{"compound": "In4Te3N", "space_group": "#221", "method": "HSE06", "remark": "doubtful: it includes the strain energy of another functional's geometry", "energy of mixing ΔE_mix (reference states: InTe and InN, both in space group Fm-3m) [meV/atom]": 540.8}